YSc3S6 (P21/m, monoclinic), (30-1)-oriented surface | r2SCAN+rVV10 | surface energy 0.7 J/m²
Hf3TiO8 (I-42m), (105) surface | r2SCAN meta-GGA | surface energy 1.5 J/m²
C2F4 (P21/c), (021) surface | r2SCAN+rVV10 | surface energy 0.1 J/m²
Nb3Co (Pm-3n), (321) surface | r2SCAN meta-GGA | surface energy 2.6 J/m²
Li2HfS3 (C2/m, monoclinic), (10-1)-oriented surface | r2SCAN meta-GGA | surface energy 0.5 J/m²
Sc2MgN (P63/mmc, hexagonal), (10-12)-oriented surface | r2SCAN meta-GGA | surface energy 1.3 J/m²
KCdAuSe2 (Cmme), (131) surface | r2SCAN+rVV10 | surface energy 0.4 J/m²
Sn2Se3 (P-3m1, trigonal), (0001)-oriented surface | r2SCAN+rVV10 | surface energy 0.2 J/m²
Cd2SnSiP4 (I-4), (101) surface | r2SCAN meta-GGA | surface energy 0.8 J/m²
skutterudite Sn3Ir2Te3 (R-3), (10-11) surface, another cut | r2SCAN meta-GGA (remark: may be polar) | surface energy 0.8 J/m²
ordered CdSe0.25S0.75 (P-43m, cubic), (100)-oriented surface | r2SCAN+rVV10 | surface energy 0.7 J/m²
CdGaSbS (R3m, rhombohedral), (01-18)-oriented surface | r2SCAN meta-GGA | surface energy 0.5 J/m²
Sc2OsPd (Fm-3m, cubic), (331)-oriented surface | r2SCAN+rVV10 | surface energy 2.2 J/m²
MgTeO4 (P2/c, monoclinic), (10-1)-oriented surface | r2SCAN meta-GGA | surface energy 1.1 J/m²
ordered GaAs0.5P0.5 (P-4m2, tetragonal), (201)-oriented surface | r2SCAN meta-GGA (remark: may be polar) | surface energy 1.0 J/m²
Sc2RuAl3 (P63/mmc, hexagonal), (20-21)-oriented surface | r2SCAN meta-GGA | surface energy 1.7 J/m²
ScRuZn2 (I4/mmm, tetragonal), (001)-oriented surface | r2SCAN meta-GGA | surface energy 1.8 J/m²
Ti2GaN (P63/mmc, hexagonal), (10-10)-oriented surface | r2SCAN meta-GGA | surface energy 1.8 J/m²
MgMnCr4O8 (F-43m, cubic), (311)-oriented surface | r2SCAN+U (remark: may be polar) | surface energy 2.0 J/m²
Ba3(BO3)P (P63/mmc, hexagonal), (10-10)-oriented surface | r2SCAN meta-GGA | surface energy 0.7 J/m²
V5Ge2B (I4/mcm, tetragonal), (101)-oriented surface | r2SCAN meta-GGA | surface energy 2.2 J/m²
tetradymite Bi2Te2S, (0001)-oriented surface | r2SCAN+D4 | surface energy 0.1 J/m²
AgRuO4 (I41/a, tetragonal), (103)-oriented surface | r2SCAN meta-GGA | surface energy 0.4 J/m²
ScTi3N4 (Pm-3m, cubic), (100)-oriented surface | r2SCAN meta-GGA | surface energy 1.4 J/m²
Y6C2O2N (C2/m), (10-1) surface | r2SCAN meta-GGA | surface energy 1.1 J/m²
In3SnI5 (P212121), (012) surface | r2SCAN+rVV10 | surface energy 0.2 J/m²
IrSi (P213, cubic), (210)-oriented surface | r2SCAN meta-GGA | surface energy 1.6 J/m²
chalcopyrite AgGaS2 (I-42d, tetragonal), (211)-oriented surface | r2SCAN+rVV10 | surface energy 0.7 J/m²
BiMnO(AsO4) (P-1, triclinic), (010)-oriented surface | r2SCAN+U | surface energy 0.6 J/m²
ZrTiC (Imma), (101) surface | DFT (PBEsol) | surface energy 2.5 J/m²
Mn3Ga2Al (Cmmm), (151) surface | r2SCAN meta-GGA | surface energy 1.4 J/m²
Sc6SiSe5 (C2/m, monoclinic), (131)-oriented surface | r2SCAN meta-GGA | surface energy 0.6 J/m²